ωB97M-V//ωB97X-D3(BJ) predicts that the gas-phase reaction Hf(CH3O)3Cp + B(OH)(OSiH3)2 → Hf(OB(OSiH3)2)(CH3O)3 + CpH (second reactant: a molecular model of boron's hydroxyl; surface modeled: silica) (remark: not checked against measurements) has a molar Gibbs energy change on reaction at 100 °C and a pressure of 1 bar of -5.0 kJ mol⁻¹, a molar Gibbs energy change on reaction at 200 °C and a pressure of 1 bar of -5.0 kJ mol⁻¹, a molar Gibbs energy change on reaction at 300 °C and a pressure of 1 bar of -4.9 kJ mol⁻¹ and a molar Gibbs energy change on reaction at 400 °C and a pressure of 1 bar of -4.5 kJ mol⁻¹.